First-principles data

compound & space group & functional & result \\
\hline
CsAgGa₂Cl₈ & P3̄ & r²SCAN+rVV10 & mean Bader basin volume V_Bader of Cs 37.0 Å³; mean Bader basin volume V_Bader of Ag 19.3 Å³; mean Bader basin volume V_Bader of Ga 11.0 Å³; mean Bader basin volume V_Bader of Cl 30.8 Å³ \\
PbLaO₂(NO₃) & Cm & r²SCAN+rVV10 & mean Bader basin volume V_Bader of Pb 24.5 Å³; mean Bader basin volume V_Bader of La 18.9 Å³; mean Bader basin volume V_Bader of N 5.5 Å³; mean Bader basin volume V_Bader of O 14.0 Å³ \\
MoCrNiRu & Pmmm & r2SCAN & mean Bader basin volume V_Bader of Mo 13.7 Å³; mean Bader basin volume V_Bader of Cr 10.1 Å³; mean Bader basin volume V_Bader of Ni 12.0 Å³; mean Bader basin volume V_Bader of Ru 15.8 Å³ \\
Hf₂GaN & R3m & r2SCAN & mean Bader basin volume V_Bader of Hf 14.2 Å³; mean Bader basin volume V_Bader of Ga 21.8 Å³; mean Bader basin volume V_Bader of N 11.6 Å³ \\
Nd₄MgRu & F4̄3m & r2SCAN & mean Bader basin volume V_Bader of Nd 28.6 Å³; mean Bader basin volume V_Bader of Mg 29.6 Å³; mean Bader basin volume V_Bader of Ru 31.2 Å³ \\
La₂SeS₂ & Cmc2₁ & r²SCAN+rVV10 & mean Bader basin volume V_Bader of La 21.5 Å³; mean Bader basin volume V_Bader of Se 31.1 Å³; mean Bader basin volume V_Bader of S 27.5 Å³ \\
Sc₅Zr₅Bi₆ & Amm2 & r2SCAN & mean Bader basin volume V_Bader of Sc 14.9 Å³; mean Bader basin volume V_Bader of Zr 19.3 Å³; mean Bader basin volume V_Bader of Bi 36.1 Å³ \\
nickel subsulfide & P4̄2₁m & r2SCAN & mean Bader basin volume V_Bader of Ni 11.0 Å³; mean Bader basin volume V_Bader of S 16.8 Å³ \\